Calculated properties

compound; symmetry; method; real relative permittivity (n² − k²) at 633 nm; Im(ε) at 633 nm
La3Sn; I4/mmm; r2SCAN; -6.1; 18
SrAg3Al2; Cmcm; r2SCAN; -6.9; 19